{"compound": "amorphous SiO2 surface carrying 4.1 × 10¹⁴ OH/cm²", "system": "band of the Si-O stretch of OH bonded to Si (mixed with the bend of OH bonded to Si; motion of the slab's own bonds; the higher in wavenumber of 2 such; one mode per cell) at the reacting site before the step O-H* + SiMe3(NMe2) → O-SiMe2(NMe2)* + CH4, 1.5 nm² cell", "method": "rev-vdW-DF2", "remark": "not checked against measurements; one small patch, and a learned potential made the glass", "IR intensity per cell from the dynamic dipole normal to the surface [km/mol]": 0.0}